rhombohedral ZnSrSbI (space group R-3m) by r2SCAN+rVV10 => electron density of states mass 0.31 m_e, effective density of conduction states at 300 K 4.3e+18 per cm³, distance to the next conduction band 1.71 eV, hole mass 0.61 m_e, hole density of states mass 1.6 m_e, effective density of valence states at 300 K 4.9e+19 per cm³
monoclinic C₁₂H₁₃BN₈ (space group P2₁) by r2SCAN+rVV10 => electron density of states mass 10 m_e, effective density of conduction states at 300 K 8e+20 per cm³, distance to the next conduction band 0.00 eV, hole mass 9.8 m_e, hole density of states mass 10 m_e, effective density of valence states at 300 K 8.5e+20 per cm³
monoclinic ZrNpBa₂O₆ (space group C2/m) by r2SCAN => electron density of states mass 32 m_e, effective density of conduction states at 300 K 4.5e+21 per cm³, distance to the next conduction band of its spin 0.17 eV, hole mass 13 m_e, hole density of states mass 16 m_e, effective density of valence states at 300 K 1.5e+21 per cm³
K2Sc2SnS6 (space group C2/m) by r2SCAN+rVV10 => electron density of states mass 1.9 m_e, effective density of conduction states at 300 K 6.3e+19 per cm³, distance to the next conduction band 1.25 eV, hole mass 1.1 m_e, hole density of states mass 2.5 m_e, effective density of valence states at 300 K 1e+20 per cm³
layered perovskite lanthanum dititanate (space group P2₁) by r2SCAN => electron density of states mass 2.1 m_e, effective density of conduction states at 300 K 7.8e+19 per cm³, distance to the next conduction band 0.07 eV, hole mass 6.5 m_e, hole density of states mass 6.6 m_e, effective density of valence states at 300 K 4.2e+20 per cm³
orthorhombic HfNaCsSe₃ (space group Cmcm) by r2SCAN+rVV10 => electron density of states mass 1.3 m_e, effective density of conduction states at 300 K 3.9e+19 per cm³, distance to the next conduction band 0.92 eV, hole mass 1.1 m_e, hole density of states mass 2.7 m_e, effective density of valence states at 300 K 1.1e+20 per cm³
monoclinic C₁₁H₁₃NO (space group P2₁) by r2SCAN+rVV10 => electron density of states mass 6.8 m_e, effective density of conduction states at 300 K 4.4e+20 per cm³, distance to the next conduction band 0.00 eV, hole mass 4.9 m_e, hole density of states mass 4.1 m_e, effective density of valence states at 300 K 2.1e+20 per cm³
tetragonal HgAg₂Cl₄ (space group I-4) by r2SCAN+rVV10 => electron density of states mass 0.33 m_e, effective density of conduction states at 300 K 4.7e+18 per cm³, distance to the next conduction band 2.84 eV, hole mass 6.0 m_e, hole density of states mass 6.2 m_e, effective density of valence states at 300 K 3.9e+20 per cm³
triclinic calcium manganese pyrophosphate (space group P-1) by r2SCAN+U => electron density of states mass 0.52 m_e, effective density of conduction states at 300 K 9.4e+18 per cm³, distance to the next conduction band of its spin 0.45 eV, hole mass 44 m_e, hole density of states mass 18 m_e, effective density of valence states at 300 K 1.9e+21 per cm³
monoclinic RuAc₂LiO₆ (space group C2/m) by r2SCAN => electron density of states mass 1.9 m_e, effective density of conduction states at 300 K 6.5e+19 per cm³, distance to the next conduction band of its spin 0.31 eV, hole mass 4.0 m_e, hole density of states mass 5.2 m_e, effective density of valence states at 300 K 3e+20 per cm³
tetragonal Nb₃Ba₂KO₁₀ (space group P4/mmm) by r2SCAN => electron density of states mass 0.88 m_e, effective density of conduction states at 300 K 2.1e+19 per cm³, distance to the next conduction band 0.47 eV, hole mass 2.3 m_e, hole density of states mass 4.2 m_e, effective density of valence states at 300 K 2.2e+20 per cm³
(C4H6O2N2)(C2H2O4)·2H2O (space group P-1) by r2SCAN+rVV10 => electron density of states mass 11 m_e, effective density of conduction states at 300 K 8.8e+20 per cm³, distance to the next conduction band 0.85 eV, hole mass 15 m_e, hole density of states mass 16 m_e, effective density of valence states at 300 K 1.7e+21 per cm³
triclinic W₃V₅O₂₀ (space group P-1) by r2SCAN+U => electron density of states mass 14 m_e, effective density of conduction states at 300 K 1.4e+21 per cm³, distance to the next conduction band of its spin 0.00 eV, distance to the conduction bottom of the other spin 0.03 eV, hole mass 4.9 m_e, hole density of states mass 2.6 m_e
tetragonal hafnium dioxide by r2SCAN => electron density of states mass 1.2 m_e, effective density of conduction states at 300 K 3.3e+19 per cm³, distance to the next conduction band 0.00 eV, hole mass 1.9 m_e, hole density of states mass 7.0 m_e, effective density of valence states at 300 K 4.6e+20 per cm³
cubic AmAgCs₂Cl₆ (space group Fm-3m) by r2SCAN+rVV10 => electron density of states mass 4.1 m_e, effective density of conduction states at 300 K 2.1e+20 per cm³, distance to the next conduction band of its spin 2.58 eV, hole mass 4.1 m_e, hole density of states mass 5.4 m_e, effective density of valence states at 300 K 3.1e+20 per cm³
cubic VGaCs₂Cl₆ (space group Fm-3m) by r2SCAN+U+rVV10 => electron density of states mass 13 m_e, effective density of conduction states at 300 K 1.1e+21 per cm³, distance to the next conduction band of its spin 1.14 eV, hole mass 0.64 m_e, hole density of states mass 1.3 m_e, effective density of valence states at 300 K 3.6e+19 per cm³
h-gallium(II) telluride by r2SCAN+rVV10 => electron density of states mass 0.59 m_e, effective density of conduction states at 300 K 1.1e+19 per cm³, distance to the next conduction band 0.61 eV, hole mass 0.29 m_e, hole density of states mass 0.46 m_e, effective density of valence states at 300 K 7.7e+18 per cm³ [expt.: GaTe (monoclinic, C2/m): hole mass 1.34 m_e]
orthorhombic AgB₃O₅ (space group Pna2₁) by r2SCAN => electron density of states mass 0.71 m_e, effective density of conduction states at 300 K 1.5e+19 per cm³, distance to the next conduction band 0.93 eV, hole mass 3.7 m_e, hole density of states mass 3.9 m_e, effective density of valence states at 300 K 1.9e+20 per cm³
triclinic CaNa₃B₅O₁₀ (space group P-1) by r2SCAN => electron density of states mass 0.57 m_e, effective density of conduction states at 300 K 1.1e+19 per cm³, distance to the next conduction band 1.37 eV, hole mass 14 m_e, hole density of states mass 8.9 m_e, effective density of valence states at 300 K 6.7e+20 per cm³
TcAlGe (space group I4mm) by r2SCAN => electron density of states mass 1.2 m_e, effective density of conduction states at 300 K 3.5e+19 per cm³, distance to the next conduction band 1.83 eV, hole mass 0.56 m_e, hole density of states mass 1.7 m_e, effective density of valence states at 300 K 5.4e+19 per cm³
tetragonal Hf₂SrBa₂O₇ (space group I4/mmm) by r2SCAN => electron density of states mass 1.3 m_e, effective density of conduction states at 300 K 3.7e+19 per cm³, distance to the next conduction band 0.03 eV, hole mass 3.6 m_e, hole density of states mass 7.8 m_e, effective density of valence states at 300 K 5.5e+20 per cm³
cubic ScCuCs₂Br₆ (space group Fm-3m) by r2SCAN+rVV10 => electron density of states mass 17 m_e, effective density of conduction states at 300 K 1.7e+21 per cm³, distance to the next conduction band 0.00 eV, hole mass 1.7 m_e, hole density of states mass 11 m_e, effective density of valence states at 300 K 8.8e+20 per cm³
tetragonal Cu₂HoGdO₂Se₂ (space group P4mm) by r2SCAN => electron density of states mass 0.28 m_e, effective density of conduction states at 300 K 3.7e+18 per cm³, distance to the next conduction band of its spin 0.46 eV, hole mass 0.84 m_e, hole density of states mass 2.4 m_e, effective density of valence states at 300 K 9.3e+19 per cm³
K3MgIn3Cl8 (space group R-3m) by r2SCAN+rVV10 => electron density of states mass 4.5 m_e, effective density of conduction states at 300 K 2.4e+20 per cm³, distance to the next conduction band 0.00 eV, hole mass 2.4 m_e, hole density of states mass 6.7 m_e, effective density of valence states at 300 K 4.4e+20 per cm³